Calculated properties

Task: estimate the PBE+D3(BJ) result for an atomically thin sheet of Sn3S2Se4 (C2/m) (number of layers: 1).
Answer: electron affinity 5.19 eV

Task: estimate the PBEsol result for Ga3SbS4 (I4/mmm).
Answer: bulk modulus 72 GPa

Q: What does rSCAN give for a (11-20) slab of CdSnAs2 (R-3m) (film thickness 4.0 Å)?
A: The ionization potential is 5.33 eV.

Task: estimate the SevenNet-l3i5 (machine-learned potential) result for the (100) surface of rutile SnO2 (P42/mnm) (12.1 Å film).
Answer: surface energy 1.09 J/m2

Task: estimate the PBE result for the (001) surface of MgTa2O6 (P42/mnm) (4.6 Å film) (remark: doubtful: it includes the strain energy of another functional's geometry).
Answer: surface energy 2.51 J/m2

Q: What does PBEsol give for CdZnS2 (P3m1)?
A: The lattice constant a is 3.937 Å, the lattice constant c is 13.06 Å, the density is 4.581 g/cm³, the mean distance to the nearest neighbour is 2.389 Å and the shortest distance between two atoms is 2.314 Å.

Task: estimate the PBE result for the (001) surface of bcc Fe (Im-3m) (5.7 Å film).
Answer: magnetic moment 2.73 μB/atom

Task: estimate the PBEsol result for ZnSiPAs (Cc).
Answer: formation energy -0.24 eV/atom

Q: What does PBE0@PBE give for a (110) slab of Zn3SO2 (Cmc21) (film thickness 5.2 Å)?
A: The electron affinity is 3.71 eV.

Q: What does SevenNet-l3i5 (machine-learned potential) give for BeGeAs2 (R3m)?
A: The elastic constant C44 is 26.14 GPa.

Q: What does MACE-MPA-0+D3(BJ) (machine-learned potential) give for Sb2Te3 (Pnma)?
A: The formation energy is -0.08 eV/atom.
When Sb2Te3 (trigonal, R-3m) is measured, the formation enthalpy is -57 kJ/mol.

Task: estimate the PBEsol result for an In substitutional on Cd (In_Cd) in Cd4HgTe5 (I-4) (1 of 12 replaced).
Answer: lattice constant a 10.30 Å, lattice constant c 6.524 Å, mean distance from the doped site to its 4 nearest neighbours 2.863 Å and change in volume per atom 1.197 %

Task: estimate the LDA result for a neutral Si antisite on the Ge site (Si_Ge) in GeSi7 (R3) (32-atom cell, Ge-rich growth conditions) (remark: doubtful: it includes the strain energy of another functional's geometry).
Answer: formation energy -0.18 eV

Task: estimate the PBEsol result for a neutral vacancy on the In sublattice (V_In) in Al3In (I4/mmm) (36-atom cell, In-rich growth conditions) (remark: doubtful: it includes the strain energy of another functional's geometry).
Answer: formation energy 0.63 eV

Q: What does PBEsol give for the (100) surface of CaMnCoP2 (I-4m2) (3.8 Å film) (remark: doubtful)?
A: The density of states within about 0.2 eV of the Fermi level is 1.260 states/eV per atom.

Task: estimate the LDA result for a (110) slab of CsCl-type VMn (film thickness 11.9 Å) (remark: doubtful).
Answer: surface energy 3.61 J/m2

Q: What does SevenNet-0 (machine-learned potential) give for In8SeS5 (P2/m) (remark: doubtful: it relaxed to a cell whose proportions differ from the given one's by over 8%)?
A: The formation energy is -0.45 eV/atom.

Task: estimate the LDA result for a neutral vacancy on the vanadium sublattice (v_V) in KSc3VP4 (P-43m) (36-atom supercell) (remark: doubtful).
Answer: density of states within about 0.4 eV of the Fermi level 0.670 states/eV per atom

Q: What does PBE give for rocksalt RbF?
A: The lattice constant a is 5.740 Å.
Measurements on it find a = 5.652 Å (fcc, 298 K).

Task: estimate the PBE result for CaCu2O2 (I41/amd).
Answer: calculated band gap 1.59 eV

Task: estimate the PBEsol result for a (100) slab of Zr3Ga2 (P4/mbm) (film thickness 10.9 Å).
Answer: work function 3.75 eV

Q: What does MACE-MPA-0 (machine-learned potential) give for a (110) slab of rocksalt NiO (film thickness 8.7 Å) (remark: not the ground state)?
A: The surface energy is 2.14 J/m2.

Q: What does PBEsol give for a neutral vacancy on the Ga sublattice (V_Ga) (site 4 of 5) in Ga5AlN6 (Cm) (36-atom simulation cell, with respect to the elemental phases)?
A: The formation energy is 7.56 eV.

Q: What does PBEsol+D3 give for a (11-20) slab of In2AlP2As (P3m1) (film thickness 6.2 Å) (remark: doubtful: it includes the strain energy of another functional's geometry)?
A: The surface energy is 0.93 J/m2.

Task: estimate the PBEsol result for the (010) surface of HfZrPdPtSi2 (Pmc21) (7.5 Å film).
Answer: mean distance to the nearest neighbour 2.542 Å, distance between the film's outermost nuclei 6.141 Å and shortest distance between two atoms 2.424 Å

Q: What does LDA give for NiCoB2 (P21/m) (remark: doubtful: it includes the strain energy of another functional's geometry)?
A: The formation energy is -0.39 eV/atom.

Task: estimate the r²SCAN+D3(BJ) result for Pt2Se3Te (P3m1).
Answer: lattice constant a 3.822 Å and lattice constant c 10.24 Å

Q: What does r²SCAN+rVV10 give for an atomically thin sheet of paraguanajuatite (Bi2Se3) (2 monolayers)?
A: The ionization potential is 5.78 eV.

Task: estimate the PET-MAD-S 1.6 (machine-learned potential) result for SrNi2Ge2 (I4/mmm).
Answer: volume 17.8 Å³/atom

Task: estimate the PBE result for Li2SnF6 (P-31m).
Answer: volume 11.3 Å³/atom

Q: What does PBEsol give for a Bi substitutional on Ge (Bi_Ge) (site 1 of 2) in Ge3SiO8 (C2/m) (1 of 9 replaced)?
A: The lattice constant a is 8.869 Å, the lattice constant b is 5.799 Å, the lattice constant c is 4.448 Å, the mean distance from the doped site to its 6 nearest neighbours is 2.133 Å and the change in volume per atom is 4.902 %.

Q: What does PET-OMat-S (machine-learned potential) give for Y3TlZnAs4 (P-43m)?
A: The volume is 33.0 Å³/atom.